DFT results

Ba4SrTe5 (R-3m) | PBEsol | softest optical mode frequency at q = 0 (negative if unstable): 36.15 1/cm | direction-averaged optical dielectric constant: 6.272 | Tr(κ_L)/3 at room temperature: 5.286 W/(m·K) | lattice thermal conductivity perpendicular to the c axis at room temperature: 5.289 W/(m·K) | κ_ph ∥ c at room temperature: 5.279 W/(m·K) | mean κ_lat of the monoisotopic crystal at room temperature: 5.404 W/(m·K)
MoAl2 (Cmcm) | PBEsol | softest optical mode frequency at q = 0 (negative if unstable): 159.2 1/cm